Calculated properties

When the gas-phase reaction Si(CH3)3(N(CH3)2) + Si(OH)(CH3)(OSiH3)2 → Si(CH3)(OSiH3)2(OSi(CH3)3) + HN(CH3)2 (second reactant: a molecular model of a silanol beside a methyl; surface modeled: a low-k organosilicate) is calculated with PBE0-D3(BJ)//ωB97X-D3(BJ) (remark: not checked against measurements; part of the path wasn't followed, so the barrier may be higher), the activation enthalpy ΔH‡ at 298 K for the singlet pathway from isolated reactants is 23.4 kJ/mol.
We ran r2SCAN+rVV10 on the ligand transfer F* + AlCl3 → Cl* + AlFCl2, which hands Cl to a top Al atom (originally bonded to 5 F) on α-AlF<sub>3</sub>(01-12), 5c site (1.92 nm² supercell) (remark: this method missed its lab check on barriers; no saddle was found; the ligand ends on another atom) and found that its E(TS) − E(adsorbed state) is 3.00 eV.
We ran DD-PBE0 on HSE06 geometries on Au<sub>i</sub> in β-trisilicon tetranitride (charge 0, spin 1/2, about C3h symmetry, nucleus: N with 3 Si at 1.75 to 1.77 Å, 2.54 Å from the atom with the most spin, mean of 3 alike) and found that its a<sub>iso</sub>(¹⁴N) is 11.8 MHz, its nitrogen-14 anisotropic hyperfine parameter (A∥ − a)/2 is 4.49 MHz, its e²Qq/h (¹⁴N) is -1.83 MHz and its ∫(ρ↑ − ρ↓) dV over the atom's Voronoi cell is 0.084 electrons.
We ran ωB97M-V//PBE0-D3(BJ) on the gas-phase reaction [BMe2(SH)]2 → 2 BMe2(SH) (remark: not checked against measurements) and found that its 298 K dissociation enthalpy is 17.4 kJ/mol, its reaction Gibbs free energy at 298 K and 1 bar is -49 kJ/mol, its reaction Gibbs free energy at 500 K and 1 bar is -91 kJ/mol and its reaction Gibbs free energy at 700 K and 1 bar is -131 kJ/mol.
When a Sn atom (bonded to 4 O at 2.17 to 2.25 Å; 6.5 Å into the SnO from the interface) in a stack of amorphous Al<sub>2</sub>O<sub>3</sub> film on SnO(001) is calculated with HSE06 ΔSCF on HSE06+D3(BJ) geometries (remark: atoms' shifts narrowly missed their lab check; one small model of the interface), the ΔBE(Sn 3d) vs. the SnO interior mean is -0.02 eV.
We ran optB88-vdW//r2SCAN+rVV10 on the reaction Si2Cl6 → Si(SiCl3)Cl2* + Cl* at a full inhibitor layer of butanethiol (bound by BuSH → C4H9S* + ½ H2; 6.1 per nm²), less one molecule per cell, on Cu (111), bare (surface cell area 1.48 nm²) (remark: not checked against measurements) and found that its transition-state energy referenced to the reactants at infinite separation is 0.71 eV, its surface reaction barrier starting from the adsorbed state is 1.52 eV and its inhibitor-induced shift in transition-state energy (inhibited minus uninhibited surface, each at its best site) is 0.57 eV.
When the reactant-side complex (gas-phase oxidative addition, Ru(C<sub>6</sub>H<sub>6</sub>) + H<sub>2</sub>O → RuH(C<sub>6</sub>H<sub>6</sub>)(OH)) (triplet state) is calculated with ωB97X-D3(BJ), the q<sub>Hirshfeld</sub> (first reactant fragment) is -0.16 e and the α minus β electron population on the first reactant's atoms is 1.95.
When Au<sub>i</sub> in hexagonal boron nitride is calculated with r2SCAN+rVV10 (remark: the spin is unsure; a lower state may be missing), the number of unpaired electrons in the +1 charge state is 0.0, the number of unpaired electrons in the 0 charge state is 1, the number of unpaired electrons in the -1 charge state is 0.0 and the Au local moment for q = 0 (PAW sphere) is 0.30 μ_B.
We ran scalar-relativistic r2SCAN on an isolated pair of neutral Mn and Xe atoms (lowest electronic state found, relative to the separate atoms) (remark: not checked against measurements) and found that its E<sub>int</sub> at R = 0.7 Å is 657.1 eV, its E<sub>int</sub> at R = 0.8 Å is 411.0 eV, its E<sub>int</sub> at R = 0.9 Å is 265.1 eV, its E<sub>int</sub> at R = 1 Å is 171.1 eV, its E<sub>int</sub> at R = 1.1 Å is 111.6 eV and its E<sub>int</sub> at R = 1.2 Å is 75.39 eV.
We ran TASK on r2SCAN geometries on substitutional Si_(1−x)C_x (Fd-3m, x = 3.12%, [C] = 1.5×10²¹ cm⁻³) (periodically repeated neutral dopants, lattice constants fixed at the undoped r2SCAN values, no SOC) (remark: the same calculation in HSE06 missed its lab check) and found that its theoretical energy gap change due to doping, between the band edges of host character is 0.015 eV.
When the (0001) twinning boundary in the WC-type phase of WC is calculated with r2SCAN (remark: not checked against measurements), the work of separation, W<sub>sep</sub> is 9.18 J/m2.
When the reaction Ru(CH3NC(CH3)NCH2)(Me-amd)(CO)2* → Ru(Me-amd)(CO)2* + CH3NC(CH3)NCH2* on Al-terminated RuAl(100) (Me-amd: N,N'-dimethylacetamidinate) is calculated with optB88-vdW//rev-vdW-DF2 (remark: the same calculation in rev-vdW-DF2 missed its lab check), the energy barrier for the surface reaction from the adsorbed initial state is 0.12 eV.
When H<sub>2</sub>SO<sub>4</sub>-mediated In–P bond scission in the InP model cluster In(OH)<sub>2</sub>(H<sub>2</sub>O)-PH<sub>2</sub> in water (extra explicit H2O: 3, etchant: 1 mol/L, preassociated, pathway: metal binds incoming ligand first) is calculated with r2SCAN-D4/SMD//B3LYP-D4 (remark: this method missed its lab check; includes the metal's uptake of water; the metal may hold too few waters), the complexation free energy at 25 °C (reactant complex minus separated reactants) is -84.1 kJ/mol, the G<sub>rel</sub> of the 1st TS (forming In–O bond, 25 °C, zero at separated reactants) is -70.7 kJ/mol, the relative Gibbs energy of intermediate 1 (bond intact, new group other than H2O on the metal center, 25 °C, separated reactants = 0) is -94.1 kJ/mol, the free energy of the second transition state (2 hydrogen transfers) with respect to the isolated reactants at 25 °C is -25.5 kJ/mol, the second-intermediate free energy referenced to the free reactants (bond not yet broken, entering group other than water bonded to the metal, 25 °C) is -72.8 kJ/mol and the free energy of the third transition state (In-P bond breaking) with respect to the isolated reactants at 25 °C is -35.5 kJ/mol.
When the reaction of H<sub>3</sub>O⁺(aq) with the SnO<sub>2</sub> model cluster Sn(OH)<sub>3</sub>-OSn(OH)<sub>3</sub> that hydrolyzes the Sn–O bond (with 6 extra water molecules treated explicitly, 1 mol L⁻¹ etchant, via hydrolysis) is calculated with PBE0-D3(BJ)/SMD//B3LYP-D4 (remark: this method missed its lab check; the change with temperature is unreliable; the metal has fewer neighbors than in many solids, so may react far more easily than its film; the metal may hold too few waters; ωB97M-V's barriers on metals are below measured ones; forms with a further bridge, which can be much lower, were left out), the log10(k<sub>Eyring</sub>/s⁻¹) per bond at 80 °C with 1 mol/L etchant is 7.2 and the log10(k<sub>Eyring</sub>/s⁻¹) per bond at 160 °C with 1 mol/L etchant is 8.3.
When the first transition state in the aqueous cleavage of the Si-O bond of SiH2(OSiH3)-OSiH3 (a cluster model of hydrogen silsesquioxane) by H3PO4 (3 further explicit waters, etchant at 1 mol/L, associative path; at this point: Si-O forms) is calculated with B3LYP-D4/C-PCM, the length of the Si–O bond to the leaving group is 1.677 Å, the magnitude of the imaginary vibrational frequency is 53 cm⁻¹, the d(Si–O) of the forming bond is 2.208 Å and the angle between the incoming and leaving groups at the reaction center is 84 degrees.
When N<sub>Al</sub> in 2H-aluminium nitride (charge -3, spin 1/2, about C1 symmetry, nucleus: Al with 4 N at 1.81 to 1.90 Å, 2.33 Å from the atom with the most spin) is calculated with HSE06, the ²⁷Al quadrupolar coupling constant is -7.31 MHz, the asymmetry parameter of the electric-field-gradient (EFG) tensor is 0.86, the ∫(ρ↑ − ρ↓) dV over the atom's Voronoi cell is 0.006 electrons and the d-orbital spin population in the atom's PAW sphere is 0.003 electrons.
We ran r2SCAN+rVV10 on P42/nmc tetragonal ZrO<sub>2</sub>, Lu on 6.25% of cation sites, compensating O vacancies on 1.56% of O sites (σ = 0, single SQS configuration, Zr<sub>30</sub>Lu<sub>2</sub>O<sub>63</sub>) and found that its mass density ρ is 6.328 g/cm³ and its effective polar phonon frequency ω<sub>eff</sub> is 227 cm⁻¹.
We ran B2GP-PLYP-D3(BJ)//ωB97X-D3(BJ) on gaseous Ti(OtBu)2⁻ (doublet, anion of: bis(tert-butoxo)titanium) (remark: spin-contaminated) and found that its E<sub>el</sub>(quartet) − E<sub>el</sub>(doublet) is 0.66 eV.
We ran PBEsol on Ag on Nb's site in Nb (Im-3m) (remark: this method makes the host too soft in shear; this method missed its lab check) and found that its slope of the defect formation energy versus biaxial strain in the (110) plane (tensile positive) is 6 meV/% and its slope of defect formation energy vs. axial tensile strain, uniaxial stress in the [100] direction is 4 meV/%.
When the reaction MoO2Cl2 → MoO2Cl* + Cl* at a full inhibitor layer of methoxytrimethylsilane (bound by SiMe3(OMe) → SiC4H11O* + ½ H2; 2.6 per nm²) on Mo (110), bare (cell footprint 1.54 nm², gas pressure set to 10 Pa) is calculated with transition-state theory on r2SCAN+rVV10 (remark: not checked against measurements; an unconfirmed saddle; the product can fall back, so it assumes a further step that takes 1 s; with estimated vibrations), the base-10 logarithm of the per-site net rate in s⁻¹ at 250 °C, assuming no competing reactions is 2.8, the base-10 logarithm of the per-site net rate in s⁻¹ at 400 °C, assuming no competing reactions is 2.2 and the base-10 logarithm of the per-site net rate in s⁻¹ at 550 °C, assuming no competing reactions is 1.8.
When a freestanding HfO<sub>2</sub> membrane with (001) faces and 6 cation layers, derived from the polar oIII polymorph (Pca2_1) (polar direction [001], HCl taken up on top and bottom (2 each per 26 Å² cell), faces identified by the polarization of the freshly cut slab) is calculated with r2SCAN+rVV10 (remark: not checked against measurements; the film left that phase as it relaxed, and what it became depends on the search), the mean bond length of Cl bound to 1 cation (at the polarization's positive face) is 2.40 Å, the mean Bader charge of Cl bound to 1 cation (at the polarization's positive face) is -0.64 e, the average M–O_4c bond length on the positive polar face is 2.16 Å, the average Bader charge on O atoms bonded to 4 cations at the positively polarized surface is -1.33 e, the average cation–OH bond length for 2-fold coordinated OH on the positive polar surface is 2.14 Å and the average Bader charge of OH coordinated to 2 cations on the positively polarized surface is -0.67 e.
We ran PBEsol on interstitial H at the coincidence interface of NiAl(110) with bcc Ta(110) (one solute atom per 0.70 nm², matched at 2:3 surface cells, rotated by 0°, Ta strained by 0.1% and 0.1%) (remark: not checked against measurements; an idealized interface, with no sites tried inside the Ta) and found that its E<sub>seg</sub>,min (bulk interstitial reference in NiAl, negative = bound) is -1.00 eV.
We ran r2SCAN on an O atom (bonded to 3 Ga; 2.65 Å from the defect) at an O vacancy (charge +2; the missing O was bonded to 3 Ga and 1 Zn; nearest metals Ga at 1.9 Å, Zn at 2.4 Å, Ga at 2.4 Å, Ga at 2.5 Å and Ga at 3.2 Å) in Ga-Zn-O in the amorphous phase (Ga:Zn at. ratio 5:1) (remark: not checked against measurements; a learned potential made the glass; without the cell's charged background, about 0.2 eV higher per unit of positive charge; with the core hole its sign may differ) and found that its ΔE<sub>B</sub>(O 1s, initial state) with respect to the pristine-film O average is 0.72 eV and its ΔE<sub>B</sub>(O 1s, initial state) with respect to the same site in the defect-free cell is 0.23 eV.
We ran CCSD(T)//ωB97X-D3(BJ) on the gas-phase bond fission of TiClBr yielding TiCl + Br (remark: not checked against measurements) and found that its dissociation energy at 0 K is 4.49 eV.